Calculated properties

KSrScBr6 (potassium strontium scandium bromide) [P-31c] was studied in r2SCAN with spin–orbit coupling, where its band gap Eg including spin-orbit coupling (r2SCAN) equals 3.66 eV.